{"formula": "HfO2/SiO2 on Si(001) (model 2)", "case": "O atom (bonded to 2 Si at 1.61 to 1.63 Å with an angle of 137°; 3.0 Å into the amorphous SiO2 from the SiO2/HfO2 interface nearest the channel's lower face) in a stack", "xc": "HSE06", "remark": "one small model of the interface", "q_IAO(O) in the ground state [e]": -0.92}
{"formula": "amorphous Al2O3 on amorphous InGa3Zn2O8", "case": "O atom (bonded to 3 Al at 1.77 to 1.86 Å; 3.3 Å from the defect's centre; 2.4 Å into the amorphous Al2O3 from the interface) at an O vacancy with added 2 H (charge +2; 0.9 Å into the amorphous InGa3Zn2O8 from the interface) in a stack", "xc": "HSE06", "remark": "one small model of the interface; includes a wider rearrangement of the stack", "q_IAO(O) in the ground state [e]": -0.89}
{"formula": "a-ZrO2 on a-Al2O3", "case": "O atom (bonded to 2 Al at 1.81 to 1.88 Å and 1 Zr at 2.22 Å; 4.4 Å from the defect's centre; 1.5 Å into the amorphous Al2O3 from the interface) at an O vacancy (charge +2; 0.6 Å into the amorphous ZrO2 from the interface) in a stack", "xc": "HSE06", "remark": "one small model of the interface; includes a wider rearrangement of the stack", "q_IAO(O) in the ground state [e]": -0.86}
{"formula": "monoclinic HfO2(001) on amorphous SiO2", "case": "O atom (bonded to 1 Si at 1.64 Å and 2 Hf at 2.15 to 2.23 Å; 2.2 Å from the defect's centre; 0.1 Å into the amorphous SiO2 from the interface) at an O vacancy with added 2 H (charge 0; 0.3 Å into the amorphous SiO2 from the interface) in a stack", "xc": "HSE06", "remark": "one small model of the interface; atoms move off their sites", "q_IAO(O) in the ground state [e]": -0.86}